According to GGA-PBEsol, CuPt (P4/mmm) (remark: doubtful: the cell and its end members may not have kept one structure) has an energy of mixing from Pt and Cu in the Fm-3m structure of -115.2 meV/atom.